Calculated properties

We ran HSEsol on lacunar spinel AlMo4S8 (space group F-43m) and found that its largest local spin magnetic moment μ_spin is 0.235 μB.

We ran SevenNet-0 (machine-learned potential) on CoCrFe2Ti4 (space group R3m) and found that its isotropic shear modulus μ (Hill approximation) is 37.39 GPa, its isotropic Young's modulus in the Voigt–Reuss–Hill (VRH) scheme is 105.6 GPa, its elastic tensor component C11 is 257.8 GPa, its elastic tensor component C12 is 179.0 GPa, its elastic tensor component C13 is 180.9 GPa and its elastic tensor component C33 is 222.6 GPa.